Crystal	Symmetry	Case	Functional	Remark	Result
Cu	-	substitutional Pb impurity, substitution level 1/27	LDA	doubtful: it includes the strain energy of another functional's geometry	substitution energy 2.0 eV
TaMoSe₃Te	P3m1, #156	Sb-for-Te substitution, substitution level 1/4	MACE-MPA-0 (machine-learned potential)	doubtful: it includes the strain energy of another functional's geometry	substitution energy 0.6 eV
GaAl2	C2/c	-	PBEsol	-	DOS within ~0.4 eV of EF 0.415 states/eV per atom
BiSbSeTe₂	P2₁/m, #11	isolated sheet, 1 ML	PBE+D3(BJ)	-	E_f -0.1 eV/atom
Mg₃Cd₄Hg₂Zn₃S₁₂	P31m, #157	-	PET-MAD-S 1.6 (machine-learned potential)	-	E_f -1.0 eV/atom
Nb₂Cr₂CN	P4mm, #99	-	SevenNet-0 (machine-learned potential)	-	C44 62.63 GPa; ν (Hill average) 0.371; longitudinal acoustic velocity (polycrystalline average) 6.769 km s⁻¹; isotropic aggregate VS 3.061 km s⁻¹; Debye temperature ΘD from the average sound velocity 457.7 K
L11 PtCu	R3̄m, #166	(101̄0) surface, slab thickness = 4.7 Å	PBE	-	DOS within ~0.2 eV of EF 0.919 states/eV per atom
In₂Ga₄PSb₄As	Pm, #6	-	LDA	-	E_f -0.2 eV/atom
Janus PtSSe	-	isolated sheet, 2 layers thick	PBE+D3(BJ)	-	cleavage energy Ecl 0.7 J m-2
ordered Ga₀.₈Al₀.₂P₀.₄As₀.₆	R3m, #160	(112̄0) surface, slab thickness = 5.9 Å	PBE	doubtful: it includes the strain energy of another functional's geometry	surface energy γ 0.7 J m-2
Sn2Si3Ge5	Imm2	-	r2SCAN	-	a 4.069 Å; b 20.35 Å; c-axis length 5.786 Å; mass density 4.748 g/cm^3; average nearest-neighbour interatomic distance 2.448 Å; average bond length from Sn to its 4 closest atoms 2.617 Å
ordered In₀.₅Ga₀.₅P₀.₅As₀.₅	P3m1, #156	neutral Ga-on-As antisite (next to 3 Ga and 1 In), 32-atom cell, chemical potentials of the pure elements	PET-OMat-S (machine-learned potential)	-	formation enthalpy 1.8 eV
AgCu₂Sn	P6̄m2, #187	Cd-for-Sn substitution, substitution level 1/8	LDA	-	DOS within ~0.4 eV of EF 0.386 states/eV per atom
ordered Ta₀.₅Nb₀.₅Al₃	C2/m, #12	neutral Ta-on-Al antisite (next to 8 Al, 3 Nb and 1 Ta), 24-atom cell, chemical potentials of the pure elements	PBE	doubtful: it includes the strain energy of another functional's geometry	formation enthalpy 1.9 eV
pyrite-type GeO₂	-	(0 0 1) surface, slab thickness = 4.8 Å	PBE	-	conduction band minimum below the vacuum level 6.3 eV
ordered Al₀.₅In₀.₅Se	P1, #1	-	r²SCAN+D3(BJ)	-	mass density 4.719 g/cm^3; average nearest-neighbour interatomic distance 2.485 Å; average bond length from In to its 4 closest atoms 2.706 Å; average bond length from Al to its 4 closest atoms 2.496 Å
InSbSeTe₂	R3m, #160	isolated sheet, 2 layers thick	HSE06	-	calculated band-gap energy 0.7 eV
Mg₃CuO₄	Pm3̄m, #221	neutral O vacancy (next to 6 Mg), 32 atoms per supercell	r2SCAN	-	DOS within ~0.4 eV of EF 0.261 states/eV per atom
W₂MoS₆	Cm, #8	-	r²SCAN+D3(BJ)	-	E_f -1.0 eV/atom
MoSi2-type Hf₂Cu	-	(0 0 1) surface, slab thickness = 11.2 Å	PBEsol	doubtful: it includes the strain energy of another functional's geometry	surface energy γ 2.8 J m-2
PbSnSeS	-	sheet	PBEsol	-	mean 2D Young's modulus 52.02 N/m
ordered Mg₀.₇₅Zn₀.₂₅O	P4/mmm, #123	(1 1 0) surface, slab thickness = 4.3 Å	rigid-ion Morse (force field)	-	surface energy γ 1.1 J m-2
Janus SnSSe	P3m1	sheet, 5 layers	PBE+D3(BJ)	-	average nearest-neighbour interatomic distance 2.639 Å; separation of the outermost nuclei along the surface normal 26.78 Å; mean interlayer distance 5.926 Å
A15 Nb₃Ge	-	-	r2SCAN	-	E_f -0.3 eV/atom
SnSb₂Te₄	R3̄m, #166	isolated sheet, 2 layers thick	PBE	-	ionization energy 4.8 eV
HfZrTiN₃	Imm2, #44	neutral N vacancy (site 3 of 3), 30 atoms per supercell	PBEsol	-	average nearest-neighbor outward relaxation at the defect site 0.072 Å; maximum host-atom displacement 0.114 Å
Ba₂SbI	P3m1, #156	neutral Sb-on-I antisite, 36 atoms per supercell	PBEsol	-	average nearest-neighbor outward relaxation at the defect site -0.057 Å; maximum host-atom displacement 0.139 Å
CdZn₂S₂Se	P3m1, #156	(112̄0) surface, slab thickness = 7.9 Å	PBE+D3(BJ)	-	conduction band minimum below the vacuum level 4.0 eV
Li₂PdO₂	Immm, #71	(0 1 0) surface, slab thickness = 3.8 Å	PBEsol	-	surface energy γ 0.7 J m-2
Rb₂Sn₂O₃	R3̄m, #166	neutral Rb vacancy (site 2 of 2), 28-atom cell, chemical potentials of the pure elements	LDA	doubtful: it includes the strain energy of another functional's geometry	formation enthalpy 3.1 eV
Cd4SSe3	Cm	(010) surface, 4.3 Å film	revPBE+D3(BJ)	-	conduction band minimum below the vacuum level 3.3 eV
Be3Zn3S4Se2	Cm	(010) surface, 16.8 Å film	PBEsol	-	calculated band-gap energy 2.8 eV